Calculated properties

Q: What does r2SCAN+rVV10 give for antipolar orthorhombic (Pbca) Hf0.5Zr0.5O2 with Y on 6.25% of the cation sites and compensating vacancies on 1.56% of the O sites (clamped to the polar phase's (001) plane at -2% biaxial strain, in its own lowest orientation, one quasi-random Hf15Zr15Y2O63 cell)?
A: The effective number of nearest neighbors of O is 3.4 and the average bond distance of O to its bonded neighbors is 2.141 Å.

Q: What does GGA-PBEsol give for w-AlN:Lu with Lu at 4.17% of cation sites (stress-free, one quasi-random Al46Lu2N48 cell)?
A: The static dielectric tensor component ε11 = ε22 at constant strain (3 ∥ c) is 8.48 and the εzz (static, z ∥ c) at constant strain is 10.13.

Q: What does r²SCAN give for an extra K atom in amorphous Ta2N (relaxed from the largest voids, mean over sites) (remark: a learned potential made the glass)?
A: The QTAIM charge of K at the saddle point of the hop with the smallest migration barrier is 0.51 e, the K Bader volume in the transition state for the lowest-barrier migration hop is 13.9 Å3, the m_K at the transition state (TS) of the lowest-barrier hop is 0.0 μB and the dNN(K) at the saddle point of the lowest-barrier hop is 2.40 Å.

Q: What does transition-state theory on optB88-vdW//r2SCAN+rVV10 give for tricarbonyl(cycloheptatriene)molybdenum adsorbed on a full inhibitor layer of aniline (bound by aniline + OH* → C6H6N* + H2O; 4.5 per nm²) on a-Al2O3 with a surface OH coverage of 7.2 per nm² (1.11 nm² cell, gas at 10 Pa) (remark: not checked against measurements; one patch of a glass that a learned potential made; the slab has a lower form; with estimated vibrations)?
A: The log10 of the equilibrium fractional coverage of the molecular (non-dissociated) precursor state at 250 °C, ignoring its reactions is -7.8.

Q: What does r2SCAN+rVV10 give for the reaction MoCl5 → MoCl4* + Cl* on clean rhodium (111) surface (0.99 nm² cell) (remark: r2SCAN+rVV10's magnetism here may be an artefact)?
A: The atoms-in-molecules (AIM) charge of the reacting Rh atom at the transition state is 0.09 e, the atoms-in-molecules (AIM) charge of the reacting Mo atom at the transition state is 1.58 e and the atoms-in-molecules (AIM) charge of the reacting Cl atom at the transition state is -0.44 e.

Q: What does HISS give for interstitial H in amorphous In-Zn oxide (In:Zn = 1:3) (mean over sites) (remark: a learned potential made the glass; leaves out levels buried in the valence band, so may be too shallow; some of its traps are shallow in r2SCAN, and may ionise in a larger cell)?
A: The position of the filled H Kohn–Sham state relative to the CBM at charge -1 is -2.36 eV.

Task: estimate the HSE06-D3(BJ)//r2SCAN+rVV10 result for an inhibitor layer of benzaldehyde (bound by benzaldehyde + H* → C7H7O*) on a-Si3N4 with 4.3 NH2/nm² and 4.3 NH/nm² (1.16 nm² cell) (remark: r2SCAN+rVV10 missed its lab check on layers' densities and losses; one patch of a glass that a learned potential made; the slab has a lower form; this layer may not form).
Answer: full-layer coverage, until sites run out or further molecules gain over 0.5 eV less than the first 4.3 molecules per nm²

Q: What does ωB97M-V/SMD//B3LYP-D4 give for the intermediate in the aqueous cleavage of the Si-C bond of Si(OH)2-CH2 in the ring Si(OH)2CH2(SiH2CH2)2 (a cluster model of SiC or SiCO) by F⁻ (3 further explicit waters, etchant at 1 mol/L, associative path; at this point: adduct)?
A: The Si-C Wiberg bond order (bond to the leaving group) is 0.76, the partial charge on the central Si from IAO population analysis is 1.69 e, the intrinsic atomic orbital (IAO) charge of the departing carbon is -1.10 e and the Si-F WBO (newly formed bond) is 0.37.

Q: What does HSE06 give for the (130) twin interface in monoclinic HfO2 (remark: from thin grains and few k-points, so it can be tenths of an eV off; a lower structure may exist)?
A: The theoretical E_gap is 5.59 eV, the topmost occupied level with respect to the bulk VBM is 0.12 eV and the lowest unoccupied state relative to the bulk CB minimum is 0.01 eV.

Q: What does rev-vdW-DF2 give for SiHBr on Si-terminated NbSi2(10-12) (remark: this method missed its lab check)?
A: The ΔEf (vs. SiH4(g), HBr(g), H2(g)) is -1.74 eV.

Q: What does LAK on r2SCAN geometries give for an O atom (bonded to 2 In and 2 Ga; 3.27 Å from the defect) at an O vacancy (charge 0; the missing O was bonded to 1 In, 1 Ga and 2 Zn; nearest metals Ga at 1.5 Å, Zn at 1.7 Å, In at 2.3 Å, Zn at 2.6 Å and Zn at 3.3 Å) in amorphous form of InGaZnO4 (remark: such values missed their lab check; a learned potential made the glass)?
A: The ¹⁷O QCC (C_Q) is 3.29 MHz.

Q: What does r2SCAN+rVV10//rev-vdW-DF2 give for atomic Al adsorbed on Ir(111) precovered with 11.6 Al per nm² (1.03 nm² cell) (remark: the same calculation in rev-vdW-DF2 missed its lab check on clean surfaces; the surface itself rearranges; the layer rearranges into a higher form than its reference, and a lower one may exist; the search may have missed a lower arrangement of the layer)?
A: The formation energy with respect to Al(s) is -0.63 eV and the change in adsorbate binding energy from the clean surface (positive = weakened, negative = strengthened) is 0.66 eV.

Q: What does r2SCAN+rVV10 give for the reaction Si-C + NH3 → Si-NH2 + H-C of one molecule with one Si-C bond in a-SiC:H (42 at.% H, Si40C44H60) (at one 1.92 Å bond picked for a low transition state, with the attacked Si bonded to 1 H and 3 C, and the leaving C to 4 Si at angles of 82°, 110° and 130° to the bond, before the molecule comes) (remark: the glass is a bond-switching model)?
A: The attacked-Si Bader charge is 2.71 e and the AIM charge on the departing carbon atom is -2.68 e.

Q: What does a collision-limit estimate on r2SCAN-D4//PBE0-D3(BJ) give for the gas-phase reaction PdCl2 → PdCl + Cl (remark: not checked against measurements; spin-orbit coupling is treated only roughly; the program warned about an electronic state)?
A: The log10 of the upper limit to the high-pressure-limit rate constant (s⁻¹) at 200 °C is -12.8, the log10 of the upper limit to the high-pressure-limit rate constant (s⁻¹) at 300 °C is -7.7 and the log10 of the upper limit to the high-pressure-limit rate constant (s⁻¹) at 400 °C is -4.1.

Q: What does r2SCAN+rVV10 give for O/Al(110) with 4.4 O atoms nm⁻² adsorbed on the originally clean surface (0.90 nm² cell) (remark: a rebuilt layer, which a real surface needn't reach)?
A: The q_Al from Bader analysis before modification, averaged over surface Al that will bond to 1 added O is 0.00 e, the average Bader charge on surface Al atoms with 1 added O, after surface modification is 0.50 e, the avg. Al-Al back bond length, surface before modification, intact bonds, surface Al with 1 added O is 2.810 Å and the average length of the unbroken Al–Al back bonds after surface modification, for surface Al atoms with 1 added O attached is 2.856 Å.

Q: What does transition-state theory on rev-vdW-DF2//r2SCAN+rVV10 give for tetrakis(dimethylamido)hafnium adsorbed on a full inhibitor layer of butylphosphonic acid (bound by BuPO3H2 + OH* → PC4H10O3* + H2O; 5.6 per nm²), less one molecule per cell, on Cu2O(100) with a bridging OH density of 5.6 nm⁻², as a model of the native oxide on Cu (1.43 nm² cell) (remark: not checked against measurements; the reference layer relaxed to a lower form; with estimated vibrations)?
A: The base-10 logarithm of the rate constant for desorption of the intact molecule in s⁻¹ at 150 °C is 12.9.